Calculated properties

## Co2Fe2Mn [P3m1]
MEAM (force field) results
bulk modulus B: 183 GPa

## CoGa2 [Fddd]
MACE-MPA-0 (machine-learned potential) results
bulk modulus B: 108 GPa